Task: estimate the r2SCAN+rVV10 with HSE06 band edges result for MoS2(0001) [R3m] on a Bi2Te2Se(0001) [R-3m] substrate (remark: this method missed its lab check).
Answer: valence band discontinuity ΔEv (positive if higher in MoS2) -0.30 eV and conduction band discontinuity ΔEc (positive if higher in MoS2) 0.87 eV

Task: estimate the r2SCAN+rVV10 with HSE06 band edges result for F-43m CdTe(110) on Fddd BaAu2P4(001).
Answer: valence band discontinuity ΔEv (positive if higher in CdTe) -0.97 eV and conduction band discontinuity ΔEc (positive if higher in CdTe) -0.43 eV

Q: What does r2SCAN+rVV10 give for CdSnP2(100) [I-42d] on a MgGeAs2(001) [I-42d] substrate, coincidence cell 3 (remark: not checked against measurements)?
A: The valence band discontinuity ΔEv (positive if higher in CdSnP2) is -0.09 eV.

Q: What does r2SCAN+rVV10 with HSE06 band edges give for ZrGeTe4(010) [Cmc2_1] on a Sb2TeSe2(0001) [R3m] substrate (remark: this method missed its lab check)?
A: The valence band discontinuity ΔEv (positive if higher in ZrGeTe4) is 0.27 eV and the conduction band discontinuity ΔEc (positive if higher in ZrGeTe4) is 0.54 eV.